Simulation summary

Formula & Symmetry & Method & Remark & Mixing enthalpy with respect to R3̄m TaS₂ and R3̄m TaSe₂ [meV atom⁻¹] \\
\hline
Ta4Se7S & Cm & r2SCAN+D3(BJ) & doubtful: it includes the strain energy of another functional's geometry & 0.877 \\
TaSeS & Cm, monoclinic & rev-vdW-DF2 & doubtful: it includes the strain energy of another functional's geometry & -1.279 \\